Formula & Case & Theory & Remark & Intrinsic coercive field from the path's steepest slope (forward) [MV/cm] & Intrinsic coercive field from the path's steepest slope (backward) [MV/cm] \\
\hline
wurtzite Al0.75Sc0.25N with compensating vacancies on 4.17% of the cation sites and compensating vacancies on 4.17% of the N sites & stress-free, one quasi-random Al34Sc12N46 cell, uniform polarization reversal through the layered hexagonal structure & r2SCAN+rVV10 & this method missed its lab check; real films switch at far lower fields & 13.2 & 15.3 \\
polar orthorhombic (Pca21) ZrO2 with Sn on 6.25% of the cation sites and uncompensated vacancies on 3.12% of the O sites & stress-free, one quasi-random Zr30Sn2O62 cell, uniform polarization reversal with the polar and spacer layers swapping roles & DFT (r2SCAN) & the same calculation in r2SCAN+rVV10 missed its lab check; real films switch at far lower fields & 8.0 & 3.5 \\
polar Pca2₁ Hf$_{0.5}$Zr$_{0.5}$O$_{2}$ containing La on 6.25% of cation sites together with compensating O-site vacancies on 1.56% of O sites & (001) film at +1% biaxial strain, one quasi-random Hf15Zr15La2O63 cell, uniform polarization reversal through the tetragonal structure & DFT (r2SCAN) & the same calculation in r2SCAN+rVV10 missed its lab check; the tetragonal structure is no minimum here, so the path may pass by others; real films switch at far lower fields & 8.8 & 5.7 \\
polar orthorhombic (Pca21) Hf0.5Zr0.5O2 with Sc on 6.25% of the cation sites and compensating vacancies on 1.56% of the O sites & stress-free, one quasi-random Hf15Zr15Sc2O63 cell, uniform polarization reversal with the polar and spacer layers swapping roles & r2SCAN+rVV10 & this method missed its lab check; another path to the same state is lower; real films switch at far lower fields & 17.7 & 15.5 \\
polar orthorhombic (Pca21) ZrO2 with uncompensated vacancies on 4.69% of the O sites & stress-free, Zr32O61 cell, uniform polarization reversal with oxygen crossing the cation planes, through Pbcm & DFT (PBEsol) & the same calculation in r2SCAN+rVV10 missed its lab check; real films switch at far lower fields & 11.9 & 11.7 \\
polar o-ZrO$_{2}$ with 6.25% of the cations replaced by Y, placed by filling adjacent cation planes normal to its b axis in turn, and 1.56% of the O sites vacant for compensation & stress-free, Zr30Y2O63 cell, uniform polarization reversal through the tetragonal structure & r2SCAN+rVV10 & this method missed its lab check; real films switch at far lower fields & 8.0 & 6.1 \\
polar Pca2₁ ZrO$_{2}$ containing Sr on 3.12% of cation sites together with compensating O-site vacancies on 1.56% of O sites & (111) film at +2% biaxial strain, one quasi-random Zr31SrO63 cell, uniform polarization reversal with the polar and spacer layers swapping roles & DFT (PBEsol) & the same calculation in r2SCAN+rVV10 missed its lab check; real films switch at far lower fields & 5.8 & 6.0 \\
polar Pca2₁ HfO$_{2}$ containing Co on 6.25% of cation sites together with compensating O-site vacancies on 3.12% of O sites & stress-free, one quasi-random Hf30Co2O62 cell, uniform polarization reversal through the tetragonal structure & DFT (PBEsol) & the same calculation in r2SCAN+rVV10 missed its lab check; real films switch at far lower fields & 13.3 & 9.2 \\
polar Pca2₁ ZrO$_{2}$ containing Gd on 6.25% of cation sites together with compensating O-site vacancies on 1.56% of O sites & (001) film at 0% biaxial strain, one quasi-random Zr30Gd2O63 cell, uniform polarization reversal with oxygen crossing the cation planes, through Pbcm & DFT (r2SCAN) & the same calculation in r2SCAN+rVV10 missed its lab check; real films switch at far lower fields & 16.6 & 15.1 \\
polar orthorhombic (Pca21) HfO$_{2}$ & (111) film at +1% biaxial strain, uniform polarization reversal through the tetragonal structure & r2SCAN+rVV10 & this method missed its lab check; real films switch at far lower fields & 18.9 & 19.0 \\
wurtzite GaN with Gd on 41.7% of the cation sites & stress-free, one quasi-random Ga28Gd20N48 cell, uniform polarization reversal through the layered hexagonal structure & DFT (PBEsol) & the same calculation in r2SCAN+rVV10 missed its lab check; real films switch at far lower fields & 21.9 & 23.6 \\
polar orthorhombic (Pca21) Hf0.5Zr0.5O2 with Y on 6.25% of the cation sites and compensating vacancies on 1.56% of the O sites & (111) film at -2% biaxial strain, one quasi-random Hf15Zr15Y2O63 cell, uniform polarization reversal through the tetragonal structure & DFT (PBEsol) & the same calculation in r2SCAN+rVV10 missed its lab check; real films switch at far lower fields & 8.1 & 7.4 \\